Computed values

[r²SCAN] BaP2Ru2 (0 0 1) surface (I4/mmm): r²SCAN adsorption energy of H2O = -0.79 eV, r²SCAN adsorption energy of NH3 = -0.45 eV, H2O adsorption energy minus NH3 adsorption energy with the r2SCAN meta-GGA functional = -0.349 eV